We ran PET-OMat-S (machine-learned potential) on CGeSi (space group C2/m, #12) and found that its cell volume per atom is 14.6 Å3/atom.

We ran r²SCAN on Al<sub>3</sub>NP<sub>2</sub> (space group P3m1, #156) (-2% (0001) biaxial strain) and found that its calculated band gap E<sub>g</sub> is 0.43 eV.